{"formula": "cubic boron phosphide", "case": "substitutional Te impurity at the B site (Te_B), 1 in 27", "xc": "r2SCAN+rVV10", "substitution energy [eV]": 8.13}
{"formula": "LaBiAl2O6", "sg": "R32", "case": "Pb substituting for Bi, 1 in 4", "xc": "DFT-r2SCAN", "total magnetization of the cell [μ_B]": 0.998, "maximum spin magnetic moment on a single atom [μ_B]": 0.197}
{"formula": "rhombohedral CuAuPt₂(10-10) slab", "sg": "R-3m, No. 166", "case": "8.0 Å film", "xc": "PET-OMAD-S (machine-learned potential)", "γ_surf [J/m2]": 1.74}
{"formula": "monoclinic Cu₂MgGeS₃Se", "sg": "Cm, No. 8", "xc": "DFT-HSE06", "mean atomic volume [Å³/atom]": 20.2}
{"formula": "In8Te4Se3S", "sg": "Pm", "case": "neutral In vacancy (site 6 of 8), 32-atom cell, from the pure elements", "xc": "HSE06+D3(BJ)", "remark": "doubtful: it includes the strain energy of another functional's geometry", "energy of formation [eV]": 3.50}
{"formula": "triclinic MoTi₅(001) slab", "sg": "P-1, No. 2", "case": "13.2 Å film", "xc": "DFT-HSE06", "WF [eV]": 4.25}
{"formula": "hexagonal Sc₆YLa", "sg": "P-6m2, No. 187", "xc": "PET-OMat-S (machine-learned potential)", "formation energy from the elements [eV per atom]": 0.05}
{"formula": "trigonal SnFe₂Sr₃O₉", "sg": "P-3, No. 147", "case": "neutral O vacancy (V_O) (next to 2 Fe), 45-atom cell", "xc": "PBEsol+DMFT", "maximum long-time d-shell magnetic moment in the paramagnetic phase [μ_B]": 4.217, "maximum equal-time d-shell moment [μ_B]": 4.311}
{"formula": "tetragonal Ga₅AlSr", "sg": "P4mm, No. 99", "xc": "optB88-vdW", "remark": "doubtful: it includes the strain energy of another functional's geometry", "enthalpy of mixing ΔH_mix from the P4/mmm end members SrGa₆ and SrAl₆ [meV atom⁻¹]": -0.384}
{"formula": "tetragonal Al₆CrTi", "sg": "P4/mmm, No. 123", "xc": "vdW-DF", "DOS within ~0.4 eV of E_F [states/eV per atom]": 0.465, "spin polarization P close to the Fermi level [%]": -8.30, "maximum spin magnetic moment on a single atom [μ_B]": 2.214}
{"formula": "monoclinic Sn₄Pb₄Se₂Te₅S", "sg": "C2/m, No. 12", "xc": "CAM-B3LYP", "remark": "doubtful: the cell and its end members may not have kept one structure", "enthalpy of mixing ΔH_mix from the Cmmm end members Pb₂Sn₂SeTe₃ and Pb₂Sn₂SeS₃ [meV atom⁻¹]": 7.759}
{"formula": "Hf2TiS4Se2", "sg": "C2/m", "case": "sheet, 2 layers", "xc": "HSE12s", "CBM depth below vacuum [eV]": 5.26}
{"formula": "H4CdCN2OCl2", "sg": "P-1", "case": "Te substituting for Cl (2-fold site), 1 in 8", "xc": "r2SCAN+D3(BJ)", "total magnetization of the cell [μ_B]": 1, "maximum spin magnetic moment on a single atom [μ_B]": 0.392}
{"formula": "triclinic MoOI₂Cl₂", "sg": "P1, No. 1", "xc": "rev-vdW-DF2", "remark": "doubtful: the cell and its end members may not have kept one structure", "enthalpy of mixing ΔH_mix from the I4 end members MoOCl₄ and MoOI₄ [meV atom⁻¹]": 1.215}
{"formula": "marcasite-type cobalt diselenide", "case": "substitutional Mg impurity at the Co site (Mg_Co), 1 in 8", "xc": "optPBE-vdW", "remark": "doubtful: it includes the strain energy of another functional's geometry", "substitution energy [eV]": -0.84}
{"formula": "tetragonal ZnCo₂Ge", "sg": "P4/mmm, No. 123", "case": "substitutional Cu impurity at the Co site (Cu_Co), 1 in 16", "xc": "DFT-r2SCAN", "substitution energy [eV]": -0.35}